Computed values

amorphous In-Ga-Zn-O (In:Ga:Zn = 2:3:1), Ga atom (neighbours O at 1.87, 1.87, 1.97 and 2.01 Å; H at 1.69 Å; nearest metal Ga at 3.19 Å; 1.69 Å from the defect) at an O vacancy with one H 4.2 Å away (charge -1; as H on metal; the missing O was bonded to 2 In and 2 Ga; the metals nearest to the vacant site are In at 1.6 Å, Zn at 1.8 Å, Ga at 1.9 Å, Ga at 3.1 Å and Ga at 3.6 Å) by LAK ΔSCF on r2SCAN geometries (remark: not checked against measurements; a learned potential made the glass; it may ionize in a larger cell; metals trap two of the electrons, and in HSE06 such forms are almost never as stable as charge +1; without the cell's charged background, about 0.2 eV higher per unit of positive charge) => core-level Ga 2p binding-energy shift (relative to its element's mean in the defect-free film) -0.75 eV
coherent epitaxial film of Al0.25Ga0.75N on the (0001) surface of GaN, Ga atom (bonded to 4 N at 1.93 to 1.96 Å; 2.4 Å from the defect's centre; 3.5 Å into the GaN from the interface at the Ga face (0001) of GaN) at interstitial H (charge +1; 5.0 Å into the GaN from the interface at the Ga face (0001) of GaN) in a stack by HSE06 ΔSCF (remark: atoms' shifts narrowly missed their lab check; one small model of the interface; the alloy is an ordered stand-in) => core-level Ga 2p binding-energy shift (relative to the mean line inside the GaN without the defect) 0.44 eV
amorphous Ga2O3, Ga atom (neighbours O at 1.87, 1.88, 2.00 and 2.08 Å; H at 1.77 Å; nearest metal Ga at 2.87 Å; 1.77 Å from the defect) at an O vacancy holding two H (charge +2; as one H on metal and a hydroxyl; the missing O was bonded to 3 Ga; nearest metals Ga at 1.8 Å, Ga at 1.8 Å, Ga at 2.3 Å, Ga at 2.9 Å and Ga at 3.3 Å) by HSE06 ΔSCF on r2SCAN geometries (remark: not checked against measurements; a learned potential made the glass; without the cell's charged background, about 0.2 eV higher per unit of positive charge) => core-level Ga 2p binding-energy shift (relative to its element's mean in the defect-free film) 0.67 eV
amorphous In-Ga-Zn-O (In:Ga:Zn = 1:4:1), Ga atom (neighbours O at 1.83, 1.88 and 1.88 Å; H at 1.58 Å; nearest metal Zn at 2.99 Å; 1.58 Å from the defect) at interstitial H (charge -1; as H on metal; nearest metals Ga at 1.6 Å, Ga at 2.1 Å, In at 3.1 Å, Ga at 3.3 Å and Ga at 3.4 Å) by r2SCAN ΔSCF (remark: not checked against measurements; a learned potential made the glass; usually not the lowest form at this charge; includes a lasting rearrangement of the glass; without the cell's charged background, about 0.2 eV higher per unit of positive charge) => core-level Ga 2p binding-energy shift (relative to its element's mean in the defect-free film) 0.17 eV
a-InGaO (In:Ga = 1:1), Ga atom (neighbours O at 1.81, 1.83, 1.83 and 1.84 Å; nearest metal Ga at 3.10 Å; 2.43 Å from the defect) at interstitial H (charge +1; as a hydroxyl; nearest metals Ga at 2.4 Å, Ga at 2.5 Å, In at 2.6 Å, In at 2.6 Å and In at 2.7 Å) by LAK ΔSCF on r2SCAN geometries (remark: not checked against measurements; a learned potential made the glass; without the cell's charged background, about 0.2 eV higher per unit of positive charge) => core-level Ga 2p binding-energy shift (relative to its element's mean in the defect-free film) 0.19 eV
amorphous In-Ga oxide (In:Ga = 1:5), Ga atom (with a share of the trapped electrons; neighbours O at 1.85, 1.86 and 1.90 Å; nearest metal In at 2.60 Å; 3.16 Å from the defect) at interstitial H (charge -1; as a hydroxyl; nearest metals Ga at 2.6 Å, In at 2.7 Å, Ga at 2.8 Å, Ga at 2.9 Å and Ga at 3.2 Å) by LAK ΔSCF on r2SCAN geometries (remark: not checked against measurements; a learned potential made the glass; metals trap two of the electrons, and in HSE06 such forms are almost never as stable as charge +1; includes a lasting rearrangement of the glass; without the cell's charged background, about 0.2 eV higher per unit of positive charge) => core-level Ga 2p binding-energy shift (relative to its element's mean in the defect-free film) -0.92 eV
diamond-cubic Ge in Fd-3m, substitutional Ga adjacent to an O interstitial defect, at the measured lattice, charge -1, atom: Ga with 4 Ge at 2.41 to 2.43 Å, part of the defect by PBEsol ΔSCF on r2SCAN geometries (remark: such values missed their lab check, which had only other elements; one k-point can split like atoms by about 0.3 eV) => core-level Ga 2p binding-energy shift (relative to Ga on Ge's site at charge -1) 0.02 eV
monoclinic ZrO2, Ga substitutional on Zr adjacent to a Ga substitutional on Zr, charge -2, atom: Ga with 5 O at 1.92 to 2.06 Å, part of the defect by PBEsol ΔSCF on r2SCAN geometries (remark: such values missed their lab check, which had only other elements) => core-level Ga 2p binding-energy shift (relative to Ga on Zr's site at charge -1) -0.10 eV